Crystal	Space group	Theory	Mean electron effective mass [m_e]
Zr3I4Br2	Cm, No. 8	DFT (r2SCAN)	0.63
ZnGeTeO6	P312	DFT (PBE)	0.25
ScZn2LiO4	R-3m, No. 166	DFT (r2SCAN)	0.39
ordered Rb0.5Li1.5O	C2/m, No. 12	DFT (r2SCAN)	0.62